First-principles data

* scandium niobium iridium antimonide (ScNbIr2Sb2) in Pmn21, no. 31: r2SCAN elastic stiffness constant C44 78.9 GPa, elastic stiffness constant C55 77.6 GPa, elastic stiffness constant C66 66.5 GPa
* La-Ni-Cu-Bi compound La2NiCuBi4 in P-4m2, no. 115: r2SCAN+rVV10 centre of gravity of the occupied Cu 3d states with respect to the Fermi energy -3.25 eV, Bi 6s orbital occupancy per atom 1.7, centre of gravity of the occupied Bi 6s states with respect to the Fermi energy -11.01 eV, Bi 6p orbital occupancy per atom 3.4, centre of gravity of the occupied Bi 6p states with respect to the Fermi energy -2.70 eV
* barium iron iridium oxide (Ba3FeIr2O9) in P63/mmc, no. 194: HSE06 computed band gap in one spin channel 4.05 eV
* Y4AgSeS2 in P2/m, no. 10: r2SCAN colour parameter L* 74, colour parameter a* -3, yellowness (b*) 11, CIE 1976 a,b chroma 11